Crystal & Space group & System & Theory & Result \\
\hline
Ge$_{4}$S$_{2}$SeTe & R3m & R3m ordered phase, 40% dissimilar pairs & r2SCAN meta-GGA & lattice constant a 3.908 Å; lattice constant c 42.51 Å; density 4.973 g/cm³; mean distance to the nearest neighbour 2.616 Å \\
C$_{2}$H$_{6}$Cl$_{5}$SeTa & Cmc2$_{1}$ & - & r2SCAN+D3(BJ) & lattice constant a 8.038 Å; lattice constant b 11.89 Å; lattice constant c 10.79 Å; density 3.008 g/cm³; mean distance to the nearest neighbour 1.636 Å \\